{"formula": "Nd2BiO2", "sg": "I4/mmm", "xc": "SevenNet-0 (machine-learned potential)", "lowest optical phonon at the zone centre (negative if imaginary) [cm⁻¹]": 47.94}
{"formula": "rhombohedral ordered Sn0.125Si0.875", "sg": "R3m", "case": "with the lattice vectors of GeSi7", "xc": "DFT-HSE06", "remark": "doubtful", "calculated band gap [eV]": 0.2}